DFT results

crystal & symmetry & method & compression modulus [GPa] \\
\hline
ordered HfGa0.5Al1.5 & R-3m, rhombohedral & DFT-r2SCAN & 128 \\